| Compound | Symmetry | Theory | Index of refraction n at a wavelength of 589 nm accounting for electron-hole attraction |
|---|---|---|---|
| Sr₃SSe₂ | Immm | HSE06+BSE | 2.465 |
| ordered Cs₀.₅Rb₀.₅LaO₂ | P6̄m2 | HSE06+BSE | 2.065 |